Simulation summary

When LaGdAl4 (space group F-43m) is calculated with r2SCAN, the magnetic moment is 1.29 μB/atom.
When Bi3Hg3Pu2 (space group Pmmm, no. 47) is calculated with r2SCAN, the density is 13.04 g/cm³, the energy above competing phases is 3 meV/atom, the cohesive energy is 2.24 eV/atom and the states at Fermi level is 0.78 per eV per atom.
We ran r2SCAN on a neutral vacancy on the In sublattice in SnInCuS4 (space group I-4, no. 82) (In-rich limit) and found that its formation energy is 4.17 eV.
When ZnMg2O3(0 0 1) (space group Immm, no. 71) is calculated with r2SCAN+rVV10, the surface energy is 1.20 J/m2.
We ran the study of a defect (r2SCAN, against HSE06's band edges) on substitutional Ca on the Ti site in β-Ti4Bi2O11 and found that its defect's formation energy in mid-gap, under the growth that favours it is 2.21 eV.
When a neutral O vacancy in BiNbO4 (space group P-1) (O-rich) is calculated with r2SCAN, the formation energy is 4.09 eV.
We ran r2SCAN+rVV10 on CoIn3 (space group P42/mnm) and found that its density is 8.30 g/cm³, its cohesive energy is 3.25 eV/atom and its states at Fermi level is 0.22 per eV per atom.
We ran HSE06 on LaSb3Se6 (space group P21/m, no. 11) and found that its magnetic moment is 0.00 μB/atom.
We ran r2SCAN on Mg2CaP2(10-11) (space group P-3m1, no. 164) and found that its surface energy is 0.67 J/m2.
We ran r2SCAN on CoBe16Sn7Ge8As32 (space group P-4) and found that its density is 5.02 g/cm³, its energy above competing phases is 37 meV/atom, its cohesive energy is 3.51 eV/atom and its states at Fermi level is 0.05 per eV per atom.
We ran PBEsol on the (20-23) surface of Sc2InN (space group P63/mmc) and found that its surface energy is 1.47 J/m2.
We ran HSE06+D3 on wurtzite-derived Mg2SbN3 (space group Cmc21) and found that its volume is 13.0 Å³/atom.
We ran r2SCAN+rVV10 on Mg4CsP3 (space group R-3m, no. 166) and found that its density is 2.71 g/cm³, its energy above competing phases is 34 meV/atom and its cohesive energy is 3.11 eV/atom.
When Al2TeSe2 (space group R-3m, no. 166) is calculated with r2SCAN+rVV10, the formation energy is -0.73 eV/atom.
When ZnPt3Tb4 (space group Pmm2, no. 25) is calculated with r2SCAN, the bulk modulus is 97 GPa.
When a neutral Ga vacancy in Pt2GaSi2 (space group P63/mmc) (Ga-rich) is calculated with r2SCAN, the formation energy is 2.02 eV.